Simulation summary

## a 6-atom Ag cluster on hydroxylated α-Al2O3(0001), with 15.3 bridging OH per nm², lowest form found, unreacted with the surface
r2SCAN+rVV10 results
remark: this method missed its lab check
energy per atom to break the cluster up completely into isolated adatoms on the surface: 1.25 eV
adatom detachment energy (one atom, final state an isolated adatom): 1.97 eV
energy per atom relative to the bulk metal: 1.29 eV
cohesive energy per atom of the adsorbed cluster, including its bonding to the surface, vs. free atoms (positive = bound): 1.89 eV
fragmentation energy into adsorbed clusters of 4 and 2 atoms: 1.76 eV
fragmentation energy into adsorbed clusters of 3 and 3 atoms: 2.65 eV

## CHC/Mo(111), supercell area of 1.2 nm²
rev-vdW-DF2 results
work function of the adsorbate-covered surface at 10.0 per nm²: 4.33 eV
Δq_Bader per adsorbate (mean, negative for electron gain) at 10.0 nm⁻²: -1.09 e

## antipolar orthorhombic (Pbca) HfO2 with Te on 3.12% of the cation sites, stress-free, one quasi-random Hf31TeO64 cell
r2SCAN+rVV10 results
remark: not checked against measurements
energy difference from the polar Pca2_1 phase, E − E(Pca2_1): -14.7 meV per formula unit

## H_i in a melt-quenched a-InGaZnO₄ model, dT/dt = -270 K/ps during the quench, sample #7, 168 atoms
HISS + transition-state theory with r2SCAN prefactors results
remark: a learned potential made the glass; the activation energy is too high, to judge by measurements
activation energy of diffusion for the defect in the +1 charge state, 100–400 °C: 1.39 eV
lg(D0 / cm² s⁻¹), charge state +1, Arrhenius fit over 100–400 °C: -0.7

## a-InZnO (In:Zn = 1:3), O atom (neighbours Zn at 1.95 Å (which has 4 O), Zn at 1.97 Å (4 O), Zn at 1.98 Å (4 O), Zn at 2.00 Å (5 O); 2.35 Å from the defect) at interstitial H (charge 0; as H on metal; nearest metals Zn at 1.7 Å, Zn at 1.8 Å, Zn at 2.8 Å, Zn at 2.9 Å and In at 2.9 Å)
LAK on r2SCAN geometries results
remark: a learned potential made the glass; the structure isn't a minimum in HSE06; this form is never the stable one in HSE06
s-like net spin within the atom's PAW radius: 0.005 electrons
p-projected spin density integrated over the atomic PAW sphere: 0.150 electrons

## the reaction AlHCl2* → AlHCl* + Cl* on Ir(111)
harmonic transition-state theory on optB88-vdW//rev-vdW-DF2 results
remark: the same calculation in rev-vdW-DF2 missed its lab check on barriers
reactive sticking coefficient at 300 °C (log10): 0.0

## EtSH adsorbed on Si(111), with one CH3 on each top Si atom, undissociated, 0.87 molecules/nm²
rev-vdW-DF2//r2SCAN+rVV10 results
remark: not checked against measurements
energy of adsorption, negative when adsorption is favorable: -0.24 eV

## Pd–Os pair (neutral atoms, isolated), head-on approach along the lowest potential curve found, at the stated c.m. energy
scalar-relativistic PBE0 results
remark: not checked against measurements
classical turning point at 300 eV: 0.961 Å
classical turning point at 1000 eV: 0.732 Å
classical turning point at 3000 eV: 0.539 Å

## B33 HfPt [Cmcm], r2SCAN structure, axes a < c < b
HSE06 results
remark: the lattice has imaginary phonons at 295 K in one or more functionals
specific Sharvin conductance, (001) plane: 0.351 ×10¹⁵ S/m²
specific Sharvin conductance, (100) plane: 0.494 ×10¹⁵ S/m²
specific Sharvin conductance, (010) plane: 0.379 ×10¹⁵ S/m²
specific Sharvin conductance, (110) plane: 0.487 ×10¹⁵ S/m²
specific Sharvin conductance, (101) plane: 0.479 ×10¹⁵ S/m²
specific Sharvin conductance, (011) plane: 0.364 ×10¹⁵ S/m²

## beta-Si3N4 [P63/m], Sb on Si's site, net spin 0 μB at charge -1 and 1 μB at charge -2
DD-r2SCAN + one-dimensional multiphonon theory with HSE06 coupling results
remark: it has rearranged away from the named sites; such values missed their lab check badly, and real capture can be far faster
σn(T = 300 K) for direct multiphonon capture of an electron at a defect of charge -1: 6.3e-21 cm²

## Sc–Au pair (neutral atoms, isolated), lowest electronic state obtained, classical binary collision, repulsive part of the potential only, scandium on gold at rest, incident energy in the lab frame
scalar-relativistic r2SCAN results
remark: not checked against measurements
cross-section for nuclear stopping at an energy of 123 eV: 161 eV Å²
cross-section for nuclear stopping at an energy of 368 eV: 308 eV Å²
cross-section for nuclear stopping at an energy of 1228 eV: 578 eV Å²
cross-section for nuclear stopping at an energy of 3685 eV: 924 eV Å²

## first transition state in the aqueous cleavage of the Si-O bond of Si(OH)3-OSiH3 (a cluster model of SiO2) by acid hydrolysis with H3O⁺, no further explicit waters, etchant at 1 mol/L, associative path; at this point: Si-O forms
ωB97M-V/SMD//B3LYP-D4 results
Wiberg bond order between the central Si and the leaving O: 0.50
intrinsic atomic orbital (IAO) charge on the Si center: 1.98 e
leaving O atom charge (IAO): -0.80 e
Si-O Wiberg bond order (forming bond): 0.05

## NiSi₂ [No. 225], point defect Niᵢ
r2SCAN results
remark: not checked against measurements; an unusually small prefactor, for which the harmonic approximation is untested
attempt frequency from Vineyard theory: 0.051 THz

## CHC + O → C2 + OH reaction with all species adsorbed on Ru(0001)
rev-vdW-DF2 results
remark: this method missed its lab check
activation energy relative to the separately adsorbed reactants: 2.16 eV

## second transition state in the aqueous oxidation of the Ge-Si bond of Ge(SiH3)(OH)2-SiH3 (a cluster model of SiGe) by HOCl, 3 further explicit waters, etchant at 1 mol/L, multistep oxidation; at this point: H transfer
ωB97M-V/SMD//B3LYP-D4 results
Wiberg bond order between the central Ge and the leaving Si: 0.53
intrinsic atomic orbital (IAO) charge on the Ge center: 0.59 e
leaving Si atom charge (IAO): 0.78 e

## a Si vacancy near the interface of Si3N4 on Si(001), 9.3 Å into the Si from interface 2, at a site bonded to 4 Si
HSE06 results
remark: one site in one model; a nearby site is lower; a lower state of another sort isn't counted; this method missed its lab check
effective correlation energy U (negative for negative-U behavior), charge state +1: 0.13 eV